DFT results

BiAu<sub>3</sub>Mg<sub>2</sub>(101) in No. 123, slab thickness = 15.8 Å
functional: HSE06
density of states within about 0.2 eV of the Fermi level: 0.334 states/eV per atom

Al<sub>3</sub>Ag<sub>3</sub>Co<sub>2</sub> in No. 8
functional: HSE03
density of states within about 0.2 eV of the Fermi level: 0.240 states/eV per atom
spin polarisation near the Fermi level: -7.96 %
largest spin moment on one atom: 1.895 μB

KAg2 in P63/mmc, (10-10) surface, 14.9 Å film
functional: r²SCAN
density of states within about 0.2 eV of the Fermi level: 0.299 states/eV per atom

ordered Ta<sub>0.5</sub>Nb<sub>0.5</sub>Mo in No. 35
functional: PBEsol
density of states within about 0.2 eV of the Fermi level: 0.672 states/eV per atom
mean Fermi velocity: 5.979 10⁵ m/s
shear modulus (Hill average): 86.42 GPa
Young's modulus (Hill average): 230.9 GPa
Poisson's ratio (Hill average): 0.336
longitudinal speed of sound in a polycrystal: 5.439 km/s

Ga4N3P in R3m
functional: HSE06
density of states within about 0.2 eV of the Fermi level: 0.041 states/eV per atom

Co<sub>3</sub>IrRu(010) in No. 44, slab thickness = 7.1 Å
functional: HSE06
density of states within about 0.2 eV of the Fermi level: 0.380 states/eV per atom
spin polarisation near the Fermi level: -28.78 %
largest spin moment on one atom: 2.226 μB

Al<sub>2</sub>InTi<sub>3</sub>(110) in No. 123, slab thickness = 8.1 Å
functional: PBEsol
density of states within about 0.2 eV of the Fermi level: 1.144 states/eV per atom

PtAuCuIn in I-4m2, (100) surface, 4.0 Å film
functional: PBEsol
remark: doubtful
density of states within about 0.2 eV of the Fermi level: 0.379 states/eV per atom